In0.3125Al0.6875P/GaP on GaP(001)
functional: HSE06 + SOC
band offset CBM(GaP) − CBM(In0.3125Al0.6875P): 0.452 eV
band offset VBM(In0.3125Al0.6875P) − VBM(GaP): -0.217 eV
theoretical bandgap of In0.3125Al0.6875P: 1.983 eV
theoretical bandgap of GaP: 2.218 eV